DFT-PBEsol gives Cs incorporated on the Ba sublattice (Cs_Ba) in BaB6 in Pm-3m (1 in 4) a substitution energy of 3.84 eV.

MACE-MPA-0 (machine-learned potential) predicts that Ga3AsN2 in I-4m2 (remark: doubtful: it relaxed to a cell whose proportions differ from the given one's by over 8%) has an alloy formation enthalpy from the F-43m parent compounds GaN and GaAs of 239 meV per atom.